Calculated properties

Compound	Symmetry	Functional	Result
NiAlSn	F-43m	HSE	c$_{44}$ 53.88 GPa; polycrystalline Poisson's ratio ν (Hill average) 0.300; polycrystalline P-wave velocity 5.346 km s⁻¹; aggregate shear-wave velocity V$_S$ 2.856 km s⁻¹; Debye characteristic temperature from elastic data 369.6 K
trigonal SnScIO$_6$	#149	MACE-MPA-0 (machine-learned potential)	c$_{44}$ 25.92 GPa; polycrystalline Poisson's ratio ν (Hill average) 0.330; polycrystalline P-wave velocity 4.925 km s⁻¹; aggregate shear-wave velocity V$_S$ 2.483 km s⁻¹; Debye characteristic temperature from elastic data 337.2 K
rhombohedral In$_5$N$_4$P	#160	PET-OMat-S (machine-learned potential)	c$_{44}$ 34.92 GPa; polycrystalline Poisson's ratio ν (Hill average) 0.318; hardness (Vickers, empirical estimate) 6.173 GPa; polycrystalline P-wave velocity 4.994 km s⁻¹; aggregate shear-wave velocity V$_S$ 2.579 km s⁻¹; Debye characteristic temperature from elastic data 328.9 K
tetragonal Al$_3$Co$_4$Fe	#123	MACE-MPA-0 (machine-learned potential)	c$_{44}$ 139.2 GPa; polycrystalline Poisson's ratio ν (Hill average) 0.249; polycrystalline P-wave velocity 7.155 km s⁻¹; aggregate shear-wave velocity V$_S$ 4.138 km s⁻¹; Debye characteristic temperature from elastic data 603.3 K
ScZrRuRh	F-43m	DFT-LDA	c$_{44}$ 65.56 GPa; polycrystalline Poisson's ratio ν (Hill average) 0.332; polycrystalline P-wave velocity 5.670 km s⁻¹; aggregate shear-wave velocity V$_S$ 2.843 km s⁻¹; Debye characteristic temperature from elastic data 375.9 K
rhombohedral Li$_2$NaP	#160	PET-OMat-S (machine-learned potential)	c$_{44}$ 7.75 GPa; polycrystalline Poisson's ratio ν (Hill average) 0.215; polycrystalline P-wave velocity 5.799 km s⁻¹; aggregate shear-wave velocity V$_S$ 3.493 km s⁻¹; Debye characteristic temperature from elastic data 426.2 K
CoAgSn4	P4/mmm	PET-OMat-S (machine-learned potential)	c$_{44}$ 13.54 GPa; polycrystalline Poisson's ratio ν (Hill average) 0.351; polycrystalline P-wave velocity 3.158 km s⁻¹; aggregate shear-wave velocity V$_S$ 1.512 km s⁻¹; Debye characteristic temperature from elastic data 177.6 K
rhombohedral B$_5$P$_3$AsSb	#160	MACE-MPA-0 (machine-learned potential)	c$_{44}$ 66.32 GPa; polycrystalline Poisson's ratio ν (Hill average) 0.289; hardness (Vickers, empirical estimate) 11.11 GPa; polycrystalline P-wave velocity 7.649 km s⁻¹; aggregate shear-wave velocity V$_S$ 4.164 km s⁻¹; Debye characteristic temperature from elastic data 581.6 K